{"compound": "cotunnite HfO2", "system": "Nb_{Hf} defect", "method": "r2SCAN with HSE06 band edges", "remark": "further charges may be stable", "classical nonradiative hole-trapping barrier (defect charge 0 before capture) [eV]": 2.23}
{"compound": "Hf2ON2", "space_group": "I4/mmm", "system": "Nb_{Hf} defect", "method": "r2SCAN with HSE06 band edges", "remark": "further charges may be stable", "classical nonradiative hole-trapping barrier (defect charge 0 before capture) [eV]": 1.56}
{"compound": "Li2HfO3", "space_group": "C2/c", "system": "O_{i} defect", "method": "r2SCAN with HSE06 band edges", "classical ΔEb for nonradiative electron capture at charge -1 [eV]": 0.13, "emission maximum assuming radiative electron capture by a center of charge -1 [eV]": 0.94, "luminescence band width at 300 K for capture of an electron by the defect with charge -1 [eV]": 0.88}
{"compound": "GaNbO4", "space_group": "C2/m", "system": "O vacancy, site 4i at 0.14 0 0.02", "method": "r2SCAN with HSE06 band edges", "classical nonradiative hole-trapping barrier (defect charge 0 before capture) [eV]": 0.29}